DFT results

formula	system	method	remark	result
wurtzite-type Ga<sub>0.75</sub>Sc<sub>0.25</sub>N with indium substituted on 4.17% of the cation sites	zero external stress, random alloy modelled by one Ga<sub>34</sub>Sc<sub>12</sub>In<sub>2</sub>N<sub>48</sub> SQS, no domain walls	DFT-LDA	the same calculation in r2SCAN+rVV10 missed its lab check	piezoelectric constant d33 9.8 pm/V; piezoelectric constant d31 -4.0 pm/V; piezoelectric constant d15 -3.9 pm/V; piezoelectric constant d33,f of a clamped film (along c) 5.98 pm/V
polar o-phase Hf<sub>0.5</sub>Zr<sub>0.5</sub>O<sub>2</sub> (Pca2_1) doped with Sc on 6.25% of cation sites, with 1.56% of the O sites vacant for charge compensation and a further 3.12% vacant uncompensated	fully relaxed (zero stress), one Hf<sub>15</sub>Zr<sub>15</sub>Sc<sub>2</sub>O<sub>61</sub> SQS realization, single ferroelectric domain, Voigt axes 1 ∥ long lattice vector and 3 ∥ P counted from fluorite	r²SCAN	not checked against measurements	piezoelectric constant d33 -2.5 pm/V; piezoelectric constant d31 -2.9 pm/V; piezoelectric constant d32 -2.0 pm/V; piezoelectric constant d15 -3.1 pm/V; piezoelectric constant d24 7.5 pm/V; piezoelectric constant d33,f of a clamped film (along c) -4.01 pm/V
polar orthorhombic Pca2_1 phase of ZrO<sub>2</sub> with 12.5% of its cations replaced by Y clustered on neighbouring sites and 3.12% of its O sites vacant for charge compensation	zero stress, Zr<sub>28</sub>Y<sub>4</sub>O<sub>62</sub> supercell, single domain, axis 1 ∥ long axis, axis 3 ∥ P (fluorite reference)	DFT-LDA	not checked against measurements; the polar phase is strongly distorted	piezoelectric constant d33 -0.4 pm/V; piezoelectric constant d31 2.8 pm/V; piezoelectric constant d32 -2.5 pm/V; piezoelectric constant d15 4.3 pm/V; piezoelectric constant d24 14.1 pm/V; piezoelectric constant d33,f of a clamped film (along c) -0.50 pm/V
wurtzite-structure AlN with an overall cation-site Sc fraction of 25% and the dopants filling adjacent cation layers along c in turn	Al<sub>36</sub>Sc<sub>12</sub>N<sub>48</sub> supercell, zero stress, monodomain	GGA-PBEsol	-	piezoelectric constant d33 8.2 pm/V; piezoelectric constant d31 -3.4 pm/V; piezoelectric constant d15 -6.7 pm/V; piezoelectric constant d33,f of a clamped film (along c) 5.34 pm/V
wurtzite-structure GaN containing 8.33 at.% magnesium and 8.33 at.% silicon relative to total cations	zero external stress, random alloy modelled by one Ga<sub>40</sub>Mg<sub>4</sub>Si<sub>4</sub>N<sub>48</sub> SQS, no domain walls	r²SCAN	the same calculation in r2SCAN+rVV10 missed its lab check	piezoelectric constant d33 2.7 pm/V; piezoelectric constant d31 -1.4 pm/V; piezoelectric constant d15 -3.0 pm/V; piezoelectric constant d33,f of a clamped film (along c) 1.96 pm/V
Si-doped, O-deficient polar orthorhombic Pca2_1 ZrO<sub>2</sub> with Si on 6.25% of cation sites and uncompensated vacancies on 1.56% of O sites	fully relaxed (zero stress), one Zr<sub>30</sub>Si<sub>2</sub>O<sub>63</sub> SQS realization, single ferroelectric domain, Voigt axes 1 ∥ long lattice vector and 3 ∥ P counted from fluorite	r²SCAN+rVV10	not checked against measurements	piezoelectric constant d33 -3.0 pm/V; piezoelectric constant d31 -2.9 pm/V; piezoelectric constant d32 -1.7 pm/V; piezoelectric constant d15 -3.4 pm/V; piezoelectric constant d24 10.2 pm/V; piezoelectric constant d33,f of a clamped film (along c) -4.42 pm/V
ZrO<sub>2</sub> in the polar orthorhombic Pca2_1 structure with La replacing 12.5% and Ti replacing 6.25% of the cations, charge-balanced by vacancies on 3.12% of the O sites	fully relaxed (zero stress), one Zr<sub>26</sub>La<sub>4</sub>Ti<sub>2</sub>O<sub>62</sub> SQS realization, single ferroelectric domain, Voigt axes 1 ∥ long lattice vector and 3 ∥ P counted from fluorite	r²SCAN	not checked against measurements; the polar phase is strongly distorted; functionals disagree widely	piezoelectric constant d33 2.9 pm/V; piezoelectric constant d33,f of a clamped film (along c) 2.12 pm/V
wurtzite Al0.67Sc0.33N with Hf on 2.08% of the cation sites and C on 2.08% of the anion sites	stress-free, one quasi-random Al31Sc16HfCN47 cell, single domain	r²SCAN+rVV10	this method missed its lab check	piezoelectric constant d33 26.8 pm/V; piezoelectric constant d31 -9.4 pm/V; piezoelectric constant d15 -2.0 pm/V; piezoelectric constant d33,f of a clamped film (along c) 14.00 pm/V